* BaAl2O(BO3)2 in R32, Ba vacancy: r2SCAN with HSE06 band edges (remark: further charges may be stable) unpaired electron number in the q = -1 state 1, unpaired electron number in the q = -2 state 0.00
* CaP2O6 in Cc, Na_Ca, position 4a, x/a = 0, y/b = 0.05, z/c = 0: r2SCAN with HSE06 band edges (remark: further charges may be stable) unpaired electron number in the q = 0 state 1, unpaired electron number in the q = -1 state 0.00
* In3PO4 in P63, O_i: r2SCAN with HSE06 band edges (remark: further charges may be stable) unpaired electron number in the q = 0 state 0.00, unpaired electron number in the q = -1 state 1, unpaired electron number in the q = -2 state 0.00
* ordered AgIn0.5Ga0.5Te2 in I-4, Eu_Ag, Wyckoff position 2c at (0, 0.5, 0.25): r2SCAN+rVV10 with HSE06 band edges (remark: further charges may be stable) unpaired electron number in the q = +1 state 7
* Mg2C in Fm-3m, interstitial C: r2SCAN with HSE06 band edges (remark: further charges may be stable) unpaired electron number in the q = +2 state 0.00, unpaired electron number in the q = +1 state 1
* chalcopyrite CuGaS2, Ga_S: r2SCAN with HSE06 band edges unpaired electron number in the q = +1 state 0.00, unpaired electron number in the q = 0 state 1, unpaired electron number in the q = -1 state 0.00
* Bi12SiO20 in I23, Bi vacancy: r2SCAN with HSE06 band edges unpaired electron number in the q = +2 state 1, unpaired electron number in the q = +1 state 2, unpaired electron number in the q = -3 state 0.00
* chalcopyrite AgGaSe2, Se_i: r2SCAN with HSE06 band edges unpaired electron number in the q = +1 state 1, unpaired electron number in the q = 0 state 0.00